DFT results

| Crystal | Case | Method | Remark | Result |
|---|---|---|---|---|
| hydroxylated (1̄11) face of monoclinic-phase HfO₂ bearing 2.3 terminal and 2.3 bridging OH groups per square nanometer | Cl atom (bonded to Hf of the surface) of reacted PCl3 (split into Cl2P (on Hf and O) and Cl (on Hf)), coverage 0.76 per nm² | PBEsol ΔSCF on r2SCAN+rVV10 geometries | not checked against measurements; other products may be lower | Cl 2p3/2 binding energy shift relative to Cl bonded to P in gas-phase PCl₃ -3.53 eV |
| amorphous indium zinc oxide with an atomic In:Zn ratio of 2:1 | O atom (bonded to 4 In; to 3 In without the defect; 2.80 Å from the defect) at an O vacancy with one H 2.8 Å away (charge -1; as H on metal; the missing O was bonded to 3 In; the metals nearest to the vacant site are In at 1.4 Å, Zn at 2.0 Å, Zn at 2.4 Å, In at 2.5 Å and Zn at 3.2 Å) | LAK on r2SCAN geometries | such values missed their lab check; a learned potential made the glass; the structure isn't a minimum in HSE06; it may ionize in a larger cell; metals trap two of the electrons, and in HSE06 such forms are almost never as stable as charge +1 | ¹⁷O quadrupolar coupling constant C_Q 2.92 MHz |